{"formula": "alpha-Al2O3", "sg": "R-3c", "case": "Sn on Al's site, in its lowest form at each charge", "xc": "HSE", "remark": "not checked against measurements", "lowest principal value of the elastic dipole (positive if it expands the crystal) (charge -1, Fermi level at the valence band top) [eV]": 13.0, "middle principal value of the elastic dipole (positive if it expands the crystal) (charge -1, Fermi level at the valence band top) [eV]": 35.1, "highest principal value of the elastic dipole (positive if it expands the crystal) (charge -1, Fermi level at the valence band top) [eV]": 35.1}
{"formula": "4H-SiC", "sg": "P63mc", "case": "interstitial Ga, in the lowest form on its migration path", "xc": "GGA-PBEsol", "remark": "a rival form or path lies close; not checked against measurements", "lowest principal value of the elastic dipole (positive if it expands the crystal) (charge +3, Fermi level at the valence band top) [eV]": 8.9, "middle principal value of the elastic dipole (positive if it expands the crystal) (charge +3, Fermi level at the valence band top) [eV]": 22.4, "highest principal value of the elastic dipole (positive if it expands the crystal) (charge +3, Fermi level at the valence band top) [eV]": 22.8}
{"formula": "carbon (C)", "sg": "Fd3̄m", "case": "Pd interstitial defect (Pdᵢ), in the most stable geometry along its diffusion pathway", "xc": "r²SCAN", "remark": "this method missed its lab check", "lowest principal value of the elastic dipole (positive if it expands the crystal) (charge 0) [eV]": 43.4, "middle principal value of the elastic dipole (positive if it expands the crystal) (charge 0) [eV]": 56.2, "highest principal value of the elastic dipole (positive if it expands the crystal) (charge 0) [eV]": 99.5}
{"formula": "beta-gallia", "sg": "C2/m", "case": "Au replacing Ga (Au_Ga), charge-state-specific ground-state geometry", "xc": "DD-r²SCAN", "remark": "not checked against measurements", "lowest principal value of the elastic dipole (positive if it expands the crystal) (charge +2, Fermi level at the valence band top) [eV]": 2.7, "middle principal value of the elastic dipole (positive if it expands the crystal) (charge +2, Fermi level at the valence band top) [eV]": 6.2, "highest principal value of the elastic dipole (positive if it expands the crystal) (charge +2, Fermi level at the valence band top) [eV]": 7.3}
{"formula": "aluminum nitride (AlN)", "case": "Na interstitial defect (Naᵢ), in the most stable geometry along its diffusion pathway", "xc": "HSE", "remark": "depends on the cell's size; not checked against measurements", "lowest principal value of the elastic dipole (positive if it expands the crystal) (charge +1, Fermi level at the valence band top) [eV]": 11.4, "middle principal value of the elastic dipole (positive if it expands the crystal) (charge +1, Fermi level at the valence band top) [eV]": 11.4, "highest principal value of the elastic dipole (positive if it expands the crystal) (charge +1, Fermi level at the valence band top) [eV]": 15.6}
{"formula": "zinc(II) oxide (ZnO)", "case": "As replacing Zn (As_Zn), charge-state-specific ground-state geometry", "xc": "DD-r²SCAN", "remark": "not checked against measurements", "lowest principal value of the elastic dipole (positive if it expands the crystal) (charge +1, Fermi level at the valence band top) [eV]": 5.2, "middle principal value of the elastic dipole (positive if it expands the crystal) (charge +1, Fermi level at the valence band top) [eV]": 5.2, "highest principal value of the elastic dipole (positive if it expands the crystal) (charge +1, Fermi level at the valence band top) [eV]": 10.2}
{"formula": "gallium(III) nitride (GaN)", "case": "Ni interstitial defect (Niᵢ), in the most stable geometry along its diffusion pathway", "xc": "r²SCAN", "remark": "not checked against measurements", "lowest principal value of the elastic dipole (positive if it expands the crystal) (charge 0) [eV]": 13.8, "middle principal value of the elastic dipole (positive if it expands the crystal) (charge 0) [eV]": 15.1, "highest principal value of the elastic dipole (positive if it expands the crystal) (charge 0) [eV]": 19.4}
{"formula": "beta-silicon nitride", "case": "Ga replacing Si (Ga_Si), charge-state-specific ground-state geometry", "xc": "HSE", "remark": "not checked against measurements", "lowest principal value of the elastic dipole (positive if it expands the crystal) (charge -1, Fermi level at the valence band top) [eV]": 8.7, "middle principal value of the elastic dipole (positive if it expands the crystal) (charge -1, Fermi level at the valence band top) [eV]": 11.4, "highest principal value of the elastic dipole (positive if it expands the crystal) (charge -1, Fermi level at the valence band top) [eV]": 12.3}
{"formula": "α-quartz SiO2", "sg": "P3221", "case": "interstitial F, in the lowest form on its migration path", "xc": "GGA-PBEsol", "remark": "a rival form or path lies close; not checked against measurements", "lowest principal value of the elastic dipole (positive if it expands the crystal) (charge -1, Fermi level at the valence band top) [eV]": -0.8, "middle principal value of the elastic dipole (positive if it expands the crystal) (charge -1, Fermi level at the valence band top) [eV]": 6.1, "highest principal value of the elastic dipole (positive if it expands the crystal) (charge -1, Fermi level at the valence band top) [eV]": 8.9}
{"formula": "magnesia (MgO)", "case": "Mg vacancy complexed with Li replacing Mg (V_Mg–Li_Mg), charge-state-specific ground-state geometry", "xc": "HSEsol", "remark": "the supercell may bias an open shell's anisotropy; not checked against measurements", "lowest principal value of the elastic dipole (positive if it expands the crystal) (charge 0) [eV]": -2.0, "middle principal value of the elastic dipole (positive if it expands the crystal) (charge 0) [eV]": 6.2, "highest principal value of the elastic dipole (positive if it expands the crystal) (charge 0) [eV]": 8.6}
{"formula": "zinc-blende AlAs", "sg": "F-43m", "case": "Si on Al's site next to a vacancy of Al, in the lowest form on its migration path", "xc": "GGA-PBEsol", "remark": "not checked against measurements", "lowest principal value of the elastic dipole (positive if it expands the crystal) (charge -2, Fermi level at the valence band top) [eV]": -9.8, "middle principal value of the elastic dipole (positive if it expands the crystal) (charge -2, Fermi level at the valence band top) [eV]": -9.3, "highest principal value of the elastic dipole (positive if it expands the crystal) (charge -2, Fermi level at the valence band top) [eV]": -8.6}
{"formula": "hafnium orthosilicate (HfSiO₄)", "sg": "I4₁/amd", "case": "B replacing Si (B_Si), charge-state-specific ground-state geometry", "xc": "HSE", "remark": "the supercell may bias an open shell's anisotropy; not checked against measurements", "lowest principal value of the elastic dipole (positive if it expands the crystal) (charge 0) [eV]": -14.0, "middle principal value of the elastic dipole (positive if it expands the crystal) (charge 0) [eV]": -9.7, "highest principal value of the elastic dipole (positive if it expands the crystal) (charge 0) [eV]": -3.3}
{"formula": "wurtzite beryllia", "sg": "P6₃mc", "case": "H interstitial defect complexed with an O vacancy (Hᵢ–V_O), charge-state-specific ground-state geometry", "xc": "r²SCAN", "remark": "not checked against measurements", "lowest principal value of the elastic dipole (positive if it expands the crystal) (charge -3, Fermi level at the valence band top) [eV]": 16.2, "middle principal value of the elastic dipole (positive if it expands the crystal) (charge -3, Fermi level at the valence band top) [eV]": 18.7, "highest principal value of the elastic dipole (positive if it expands the crystal) (charge -3, Fermi level at the valence band top) [eV]": 31.2}
{"formula": "bixbyite In2O3", "sg": "Ia-3", "case": "Rh on In's site, in its lowest form at each charge", "xc": "HSE", "remark": "not checked against measurements", "lowest principal value of the elastic dipole (positive if it expands the crystal) (charge 0) [eV]": -7.4, "middle principal value of the elastic dipole (positive if it expands the crystal) (charge 0) [eV]": -7.1, "highest principal value of the elastic dipole (positive if it expands the crystal) (charge 0) [eV]": -7.1}
{"formula": "HZO (HfZrO₄)", "sg": "Pc", "case": "B interstitial defect (Bᵢ), chemically ordered alloy, most stable configuration on the diffusion path", "xc": "r²SCAN", "remark": "a rival form or path lies close; not checked against measurements", "lowest principal value of the elastic dipole (positive if it expands the crystal) (charge -1, Fermi level at the valence band top) [eV]": -1.2, "middle principal value of the elastic dipole (positive if it expands the crystal) (charge -1, Fermi level at the valence band top) [eV]": 10.7, "highest principal value of the elastic dipole (positive if it expands the crystal) (charge -1, Fermi level at the valence band top) [eV]": 19.3}
{"formula": "monoclinic hafnium dioxide", "case": "O vacancy complexed with a Hf vacancy (V_O–V_Hf), charge-state-specific ground-state geometry", "xc": "r²SCAN", "remark": "not checked against measurements", "lowest principal value of the elastic dipole (positive if it expands the crystal) (charge -2, Fermi level at the valence band top) [eV]": 1.1, "middle principal value of the elastic dipole (positive if it expands the crystal) (charge -2, Fermi level at the valence band top) [eV]": 3.1, "highest principal value of the elastic dipole (positive if it expands the crystal) (charge -2, Fermi level at the valence band top) [eV]": 10.8}
{"formula": "IGZO (InGaZnO₄)", "sg": "P2/m", "case": "Zn-on-Ga antisite defect complexed with Si replacing Ga (Zn_Ga–Si_Ga), cation-ordered cell, minimum-energy defect configuration for every charge state", "xc": "r²SCAN", "remark": "not checked against measurements", "lowest principal value of the elastic dipole (positive if it expands the crystal) (charge 0) [eV]": -3.3, "middle principal value of the elastic dipole (positive if it expands the crystal) (charge 0) [eV]": -2.2, "highest principal value of the elastic dipole (positive if it expands the crystal) (charge 0) [eV]": 2.8}
{"formula": "α-molybdenum disilicide", "case": "B replacing Si (B_Si)", "xc": "GGA-PBEsol", "remark": "not checked against measurements", "lowest principal value of the elastic dipole (positive if it expands the crystal) [eV]": -9.3, "middle principal value of the elastic dipole (positive if it expands the crystal) [eV]": -9.3, "highest principal value of the elastic dipole (positive if it expands the crystal) [eV]": -4.2}
{"formula": "silicon (Si)", "case": "Cl interstitial defect complexed with C on a lattice site (Clᵢ–C_Si), charge-state-specific ground-state geometry", "xc": "HSE", "lowest principal value of the elastic dipole (positive if it expands the crystal) (charge +1, Fermi level at the valence band top) [eV]": -10.5, "middle principal value of the elastic dipole (positive if it expands the crystal) (charge +1, Fermi level at the valence band top) [eV]": -9.6, "highest principal value of the elastic dipole (positive if it expands the crystal) (charge +1, Fermi level at the valence band top) [eV]": 11.7}
{"formula": "c-boron nitride", "case": "Mn replacing B (Mn_B), charge-state-specific ground-state geometry", "xc": "HSE", "remark": "the spin is unsure; not checked against measurements", "lowest principal value of the elastic dipole (positive if it expands the crystal) (charge 0) [eV]": 19.4, "middle principal value of the elastic dipole (positive if it expands the crystal) (charge 0) [eV]": 29.1, "highest principal value of the elastic dipole (positive if it expands the crystal) (charge 0) [eV]": 29.1}
{"formula": "ruthenium metal (Ru)", "case": "Mn on a lattice site (Mn_Ru)", "xc": "GGA-PBEsol", "remark": "this method missed its lab check", "lowest principal value of the elastic dipole (positive if it expands the crystal) [eV]": -5.8, "middle principal value of the elastic dipole (positive if it expands the crystal) [eV]": -5.4, "highest principal value of the elastic dipole (positive if it expands the crystal) [eV]": -5.4}
{"formula": "cubic yttrium(III) oxide", "case": "O vacancy complexed with C replacing O (V_O–C_O), in the most stable geometry along its diffusion pathway", "xc": "r²SCAN", "remark": "a rival form or path lies close; not checked against measurements", "lowest principal value of the elastic dipole (positive if it expands the crystal) (charge 0) [eV]": -8.8, "middle principal value of the elastic dipole (positive if it expands the crystal) (charge 0) [eV]": 0.6, "highest principal value of the elastic dipole (positive if it expands the crystal) (charge 0) [eV]": 6.3}
{"formula": "hexagonal lanthanum(III) oxide", "case": "La vacancy complexed with In replacing La (V_La–In_La), in the most stable geometry along its diffusion pathway", "xc": "HSE", "remark": "a rival form or path lies close; not checked against measurements", "lowest principal value of the elastic dipole (positive if it expands the crystal) (charge -3, Fermi level at the valence band top) [eV]": 2.9, "middle principal value of the elastic dipole (positive if it expands the crystal) (charge -3, Fermi level at the valence band top) [eV]": 5.7, "highest principal value of the elastic dipole (positive if it expands the crystal) (charge -3, Fermi level at the valence band top) [eV]": 6.0}
{"formula": "rutile germanium oxide", "sg": "P4₂/mnm", "case": "Ni replacing Ge (Ni_Ge), charge-state-specific ground-state geometry", "xc": "DD-r²SCAN", "remark": "not checked against measurements", "lowest principal value of the elastic dipole (positive if it expands the crystal) (charge 0) [eV]": -4.7, "middle principal value of the elastic dipole (positive if it expands the crystal) (charge 0) [eV]": -3.4, "highest principal value of the elastic dipole (positive if it expands the crystal) (charge 0) [eV]": -2.5}